Simulation summary

At the HSE06 without dispersion (on r²SCAN+rVV10's structures) level, α-SnS [Pnma] (scheme: MBD-FI, parts: layers) shows an exfoliation energy in HSE06 without a dispersion term of 10.6 meV/Å².
At the HSE06 hybrid DFT level, BeSiAsP [I212121] shows a computed least direct gap of 1.72 eV.
According to r2SCAN meta-GGA, the (11-20) face of Co4Fe3Ge2 [P-3m1] has a surface energy of 2.0 J/m².
At the r2SCAN meta-GGA level, In3Ir2Hf3 [P-62m] shows a bulk modulus of 144 GPa.
At the r2SCAN meta-GGA level, ThOs2Ge2 [I4/mmm] shows a volume of 18 Å³ per atom.
At the r2SCAN meta-GGA level, SnGaCo [Pnma] shows a shear modulus of 53 GPa and a Young's modulus of 133 GPa.
According to r2SCAN meta-GGA, GaCo6Mn5 [P-3m1] has a bulk modulus of 185 GPa.
At the HSE06+D3 level, As4S5 [P21/m] shows a computed band gap of 2.4 eV.